DFT results

According to DFT-PBE, SnSi2O6 (C222) (remark: doubtful: it includes the strain energy of another functional's geometry) has an energy of mixing from SiO2 and SnO2 in the P6422 structure of 3.882 meV/atom.